Calculated properties

formula & space group & system & functional & remark & result \\
\hline
beta-Si$_3$N$_4$ & #176 & nearest-neighbor $\mathrm{B_{Si}}$–$\mathrm{Mg_{Si}}$ pair, lowest-energy configuration for each charge state & HSE06 & the pair may not be bound; it may have changed its form; not checked against measurements & change in formation energy at +2% biaxial strain in the (001) plane (charge -3, Fermi level at the valence band top) -242 meV \\
wurtzite GaN & P63mc & Be on Ga's site next to interstitial F, in its lowest form at each charge & HSE06 & a charge isn't stable at this strain; not checked against measurements & change in formation energy at +2% biaxial strain in the (001) plane (charge -1, Fermi level at the valence band top) 78 meV \\